Simulation summary

CdAu₂SnS₄ (cadmium gold tin sulfide) (space group P4̄2c, tetragonal) by r2SCAN meta-GGA -> modulus of rigidity (G) 9 GPa, tensile modulus 24 GPa
Ta₄NiAl intermetallic (space group I422, tetragonal) by r2SCAN meta-GGA -> modulus of rigidity (G) 61 GPa, tensile modulus 167 GPa